Simulation summary

When Mg₃VO₄ (Pm3̄m, cubic) (temperature: 300) is calculated with Boltzmann equation in PET-OMat, on a structure that the potential relaxed and DFT didn't (remark: without scattering by spins), the directionally averaged lattice contribution to the thermal conductivity at 300 K (MLFF + BTE) is 26.89 W/mK, the phonon thermal conductivity in the direction of highest conductivity at 300 K from Boltzmann transport calculations with an ML potential is 26.89 W/mK, the lattice contribution to the thermal conductivity at 300 K, minimized over direction (Boltzmann equation, ML interatomic potential) is 26.89 W/mK, the ratio of largest to smallest principal lattice thermal conductivity at 300 K from the phonon Boltzmann equation with a machine-learnt potential is 1.00, the κL,avg (300 K, isotopically pure, BTE, MLIP) is 27.87 W/mK and the κ_lat (a axis, 300 K, MLIP-BTE) is 26.89 W/mK. We ran Boltzmann equation in PET-MAD, on a structure that the potential relaxed and DFT didn't on PbMg2V2O8 (I41cd) (temperature: 300) and found that its directionally averaged lattice contribution to the thermal conductivity at 300 K (MLFF + BTE) is 2.23 W/mK, its phonon thermal conductivity in the direction of highest conductivity at 300 K from Boltzmann transport calculations with an ML potential is 2.73 W/mK, its lattice contribution to the thermal conductivity at 300 K, minimized over direction (Boltzmann equation, ML interatomic potential) is 1.98 W/mK, its ratio of largest to smallest principal lattice thermal conductivity at 300 K from the phonon Boltzmann equation with a machine-learnt potential is 1.38, its κL,avg (300 K, isotopically pure, BTE, MLIP) is 2.23 W/mK and its phonon ⟨Γ/ω⟩ at 300 K (MLIP, BTE) is 2.39 %. When Be₂AlPN₄ (I4̄2m, tetragonal) (temperature: 300) is calculated with Boltzmann equation in PET-MAD, on a structure that the potential relaxed and DFT didn't, the directionally averaged lattice contribution to the thermal conductivity at 300 K (MLFF + BTE) is 122.13 W/mK, the phonon thermal conductivity in the direction of highest conductivity at 300 K from Boltzmann transport calculations with an ML potential is 134.50 W/mK, the lattice contribution to the thermal conductivity at 300 K, minimized over direction (Boltzmann equation, ML interatomic potential) is 97.39 W/mK, the ratio of largest to smallest principal lattice thermal conductivity at 300 K from the phonon Boltzmann equation with a machine-learnt potential is 1.38, the κL,avg (300 K, isotopically pure, BTE, MLIP) is 122.31 W/mK and the phonon ⟨Γ/ω⟩ at 300 K (MLIP, BTE) is 0.20 %. When KFeO₂ (R3̄m, rhombohedral) (temperature: 300) is calculated with Boltzmann equation in PET-OMat, on a structure that the potential relaxed and DFT didn't, the directionally averaged lattice contribution to the thermal conductivity at 300 K (MLFF + BTE) is 6.92 W/mK, the phonon thermal conductivity in the direction of highest conductivity at 300 K from Boltzmann transport calculations with an ML potential is 7.38 W/mK, the lattice contribution to the thermal conductivity at 300 K, minimized over direction (Boltzmann equation, ML interatomic potential) is 6.00 W/mK, the ratio of largest to smallest principal lattice thermal conductivity at 300 K from the phonon Boltzmann equation with a machine-learnt potential is 1.23, the κL,avg (300 K, isotopically pure, BTE, MLIP) is 6.96 W/mK and the phonon ⟨Γ/ω⟩ at 300 K (MLIP, BTE) is 3.52 %.